Simulation summary

Q: What does harmonic transition-state theory on RPBE//rev-vdW-DF2 give for the reaction AlI3* → AlI2* + I* on Al/Sc-terminated Al3Sc(111) precovered with 8.6 Cl per nm² (1.16 nm² cell) (remark: the saddle has no imaginary mode on a rigid slab; may be too fast, as any rise to the separated fragments isn't counted; the reactant is unbound in this method, so this means little)?
A: The decadic logarithm of the forward rate coefficient in s⁻¹ at 200 °C is -3.1, the decadic logarithm of the forward rate coefficient in s⁻¹ at 300 °C is -0.4 and the decadic logarithm of the forward rate coefficient in s⁻¹ at 400 °C is 1.4.

Q: What does harmonic transition-state theory on r²SCAN+rVV10//rev-vdW-DF2 give for the reaction cyclo[C(CH2O)CHCHCHCH]* → cyclo[C(CHO)CHCHCHCH]* + H* on Ir(100) (remark: the same calculation in rev-vdW-DF2 missed its lab check on barriers)?
A: The decadic logarithm of the forward rate coefficient in s⁻¹ at 200 °C is 7.0, the decadic logarithm of the forward rate coefficient in s⁻¹ at 300 °C is 8.1, the decadic logarithm of the forward rate coefficient in s⁻¹ at 400 °C is 8.9 and the log10 of the reverse rate constant in s⁻¹ at 300 °C, per site at unit coverages is 5.3.

Q: What does harmonic transition-state theory on optB88-vdW//rev-vdW-DF2 give for MoO2I2* → MoOI2* + O* on Mo(321) precovered with 10.8 O/nm² (slab area 1.11 × 10⁻¹⁴ cm² per cell) (remark: the same calculation in rev-vdW-DF2 missed its lab check on clean surfaces' barriers; the layer rearranges into a higher form than its reference, and a lower one may exist; it may split as it lands; the barrier may be far too high, as the path may not begin at the reactant's lowest pose; the saddle has no imaginary mode on a rigid slab; may be too fast, as any rise to the separated fragments isn't counted)?
A: The decadic logarithm of the forward rate coefficient in s⁻¹ at 200 °C is 3.4, the decadic logarithm of the forward rate coefficient in s⁻¹ at 300 °C is 5.2 and the decadic logarithm of the forward rate coefficient in s⁻¹ at 400 °C is 6.4.

Q: What does harmonic transition-state theory on r²SCAN+rVV10//rev-vdW-DF2 give for the ring-opening step cyclo[CCHCHCHCHCH]* -> CHCHCHCHCHC* on the Co(0001) surface (remark: the same calculation in rev-vdW-DF2 missed its lab check on barriers)?
A: The decadic logarithm of the forward rate coefficient in s⁻¹ at 200 °C is 4.0, the decadic logarithm of the forward rate coefficient in s⁻¹ at 300 °C is 5.5 and the decadic logarithm of the forward rate coefficient in s⁻¹ at 400 °C is 6.6.

Task: estimate the harmonic transition-state theory on r²SCAN+rVV10//rev-vdW-DF2 result for dissociation of adsorbed Al(CH3CH(CH2)CH3)(ethylcyclopentadienyl) into adsorbed Al(ethylcyclopentadienyl) and adsorbed CH3CH(CH2)CH3 on the Al/Ir-terminated (110) surface of IrAl (remark: the same calculation in rev-vdW-DF2 missed its lab check on barriers; an adsorbate's ring lies on the surface, and has nearly left its metal; a much lower path may exist).
Answer: decadic logarithm of the forward rate coefficient in s⁻¹ at 200 °C -4.8, decadic logarithm of the forward rate coefficient in s⁻¹ at 300 °C -1.5 and decadic logarithm of the forward rate coefficient in s⁻¹ at 400 °C 0.8

Task: estimate the harmonic transition-state theory on optB88-vdW//rev-vdW-DF2 result for the reaction SiH3SiH* → SiH3* + SiH* on Si-terminated HfSi(210) (axes b < c < a) (remark: the same calculation in rev-vdW-DF2 missed its lab check on barriers; an adsorbate has partly split).
Answer: decadic logarithm of the forward rate coefficient in s⁻¹ at 200 °C 5.4, decadic logarithm of the forward rate coefficient in s⁻¹ at 300 °C 6.6 and decadic logarithm of the forward rate coefficient in s⁻¹ at 400 °C 7.5

Task: estimate the harmonic transition-state theory on optB88-vdW//rev-vdW-DF2 result for CH2NC(ads) → CH2(ads) + CN(ads) on η2-phase CuAl(001), Al/Cu-terminated, Miller indices referred to axes b < c < a (remark: the same calculation in rev-vdW-DF2 missed its lab check on barriers).
Answer: decadic logarithm of the forward rate coefficient in s⁻¹ at 200 °C 3.4, decadic logarithm of the forward rate coefficient in s⁻¹ at 300 °C 5.3, decadic logarithm of the forward rate coefficient in s⁻¹ at 400 °C 6.7 and log10 of the reverse rate constant in s⁻¹ at 300 °C, per site at unit coverages -3.2

Task: estimate the harmonic transition-state theory on optB88-vdW//rev-vdW-DF2 result for the reaction Ti(CH3CH(CH3)O)2* → TiO(CH3CH(CH3)O)* + CH3CHCH3* on N/Ti-terminated TiN(100) (remark: the same calculation in rev-vdW-DF2 missed its lab check on barriers; the barrier may be too low, as DFT didn't follow the whole path).
Answer: decadic logarithm of the forward rate coefficient in s⁻¹ at 200 °C 1.0, decadic logarithm of the forward rate coefficient in s⁻¹ at 300 °C 3.2, decadic logarithm of the forward rate coefficient in s⁻¹ at 400 °C 4.7 and log10 of the reverse rate constant in s⁻¹ at 300 °C, per site at unit coverages -0.2

Task: estimate the harmonic transition-state theory on RPBE//rev-vdW-DF2 result for the reaction CHCHCCHCHCHCCH* → CHCCHCHCHCCH* + CH* on Rh(100).
Answer: decadic logarithm of the forward rate coefficient in s⁻¹ at 200 °C 1.5, decadic logarithm of the forward rate coefficient in s⁻¹ at 300 °C 3.6, decadic logarithm of the forward rate coefficient in s⁻¹ at 400 °C 5.1 and log10 of the reverse rate constant in s⁻¹ at 300 °C, per site at unit coverages -2.1

Task: estimate the harmonic transition-state theory on r²SCAN+rVV10//rev-vdW-DF2 result for Al–acac bond scission in Al(acac)(CH3)2* yielding Al(CH3)2* + acac* on Cu(111) (acac: acetylacetonate) (remark: the same calculation in rev-vdW-DF2 missed its lab check on barriers; DFT didn't follow the whole path).
Answer: decadic logarithm of the forward rate coefficient in s⁻¹ at 200 °C -0.6, decadic logarithm of the forward rate coefficient in s⁻¹ at 300 °C 1.8, decadic logarithm of the forward rate coefficient in s⁻¹ at 400 °C 3.5, log10 of the reverse rate constant in s⁻¹ at 300 °C, per site at unit coverages 11.5 and log10 of the reactive uptake coefficient per gas-surface collision at T = 300 °C -7.2

Task: estimate the harmonic transition-state theory on RPBE//rev-vdW-DF2 result for the reaction Hf(N(CH3)2)4(NH3)* → Hf(N(CH3)2)4* + NH3* on Hf/N-terminated HfN(100).
Answer: decadic logarithm of the forward rate coefficient in s⁻¹ at 200 °C 12.4, decadic logarithm of the forward rate coefficient in s⁻¹ at 300 °C 12.8, decadic logarithm of the forward rate coefficient in s⁻¹ at 400 °C 13.0 and log10 of the reverse rate constant in s⁻¹ at 300 °C, per site at unit coverages 1.9

Task: estimate the harmonic transition-state theory on RPBE//rev-vdW-DF2 result for adsorbed Co(CO)4 splitting into adsorbed Co(CO)3 and adsorbed CO on the Si-terminated (111) facet of CoSi2, precovered with 3.6 CO nm⁻² (slab area 1.12 × 10⁻¹⁴ cm² per cell) (remark: the barrier may be far too high, as the top wasn't joined to the reactant; no saddle, as the path falls straight to the products; may be too fast, as any rise to the separated fragments isn't counted).
Answer: decadic logarithm of the forward rate coefficient in s⁻¹ at 200 °C 6.2, decadic logarithm of the forward rate coefficient in s⁻¹ at 300 °C 7.5, decadic logarithm of the forward rate coefficient in s⁻¹ at 400 °C 8.3 and log10 of the reactive sticking probability at 300 °C, assuming no blocking by the layer -10.9

Q: What does harmonic transition-state theory on rev-vdW-DF2 give for adsorbed CNH → adsorbed CN + adsorbed H on θ-CuAl2(101) with Al/Cu termination (remark: this method missed its lab check on barriers; a much lower path may exist)?
A: The decadic logarithm of the forward rate coefficient in s⁻¹ at 200 °C is 3.2, the decadic logarithm of the forward rate coefficient in s⁻¹ at 300 °C is 5.2, the decadic logarithm of the forward rate coefficient in s⁻¹ at 400 °C is 6.7 and the log10 of the reverse rate constant in s⁻¹ at 300 °C, per site at unit coverages is 3.2.

Task: estimate the harmonic transition-state theory on optB88-vdW//rev-vdW-DF2 result for the reaction Ru(dmbd)(CO)3* → Ru(dmbd)(CO)2* + CO* on Ru(10-15) (dmbd: 2,3-dimethylbutadiene) (remark: the same calculation in rev-vdW-DF2 missed its lab check on barriers; an earlier saddle may be higher; it probably has a faster way to split).
Answer: decadic logarithm of the forward rate coefficient in s⁻¹ at 200 °C 11.7, decadic logarithm of the forward rate coefficient in s⁻¹ at 300 °C 11.7 and decadic logarithm of the forward rate coefficient in s⁻¹ at 400 °C 11.8

Task: estimate the harmonic transition-state theory on rev-vdW-DF2 result for the reaction PtF6* → PtF5* + F* on Si-terminated PtSi(011) (axes b < a < c) precovered with 3.8 CH3 per nm² (1.58 nm² cell) (remark: this method missed its lab check on clean surfaces' barriers; an adsorbed state may be short-lived; it may split as it lands; no saddle, as the path falls straight to the products; may be too fast, as any rise to the separated fragments isn't counted; further bonds break past the saddle).
Answer: decadic logarithm of the forward rate coefficient in s⁻¹ at 200 °C 13.0, decadic logarithm of the forward rate coefficient in s⁻¹ at 300 °C 13.1 and decadic logarithm of the forward rate coefficient in s⁻¹ at 400 °C 13.1

Q: What does harmonic transition-state theory on optB88-vdW//rev-vdW-DF2 give for the reaction of adsorbed CoCl2 with adsorbed hydrogen to form adsorbed CoCl and adsorbed HCl on Al/Co-terminated CoAl(110) carrying 6.6 preadsorbed H atoms per nm² (slab area 0.91 × 10⁻¹⁴ cm² per cell) (remark: the same calculation in rev-vdW-DF2 missed its lab check on clean surfaces' barriers; only an estimate, as no saddle converged)?
A: The base-10 logarithm of the per-site forward rate constant in s⁻¹ at 200 °C and unit coverages is -0.2, the base-10 logarithm of the per-site forward rate constant in s⁻¹ at 300 °C and unit coverages is 2.3, the base-10 logarithm of the per-site forward rate constant in s⁻¹ at 400 °C and unit coverages is 4.0 and the log10 of the reverse rate constant in s⁻¹ at 300 °C, per site at unit coverages is 10.8.